| Compound | System | Theory | Remark | Result |
|---|---|---|---|---|
| Al(acac)Cl2 adsorbed on Al/Co-terminated CoAl(110) | acac: acetylacetonate | rev-vdW-DF2 | this method missed its lab check on binding energies | harmonic ΔG_ads at 200 °C, 10 Pa -0.58 eV; harmonic ΔG_ads at 300 °C, 10 Pa -0.25 eV; harmonic ΔG_ads at 400 °C, 10 Pa 0.07 eV |
| amorphous SiO₂ with 4.1 OH/nm² | tricarbonyl(1,3-cyclohexadiene)ruthenium adsorbed on a full inhibitor layer of butylphosphonic acid (bound by BuPO3H2 + OH* → PC4H10O3* + H2O; 3.4 per nm²), less one molecule per cell,, cell footprint 1.45 nm² | optB88-vdW//r2SCAN+rVV10 | not checked against measurements; one patch of a glass that a learned potential made; the slab has a lower form | adsorption energy of the intact molecule, negative when bound -1.11 eV |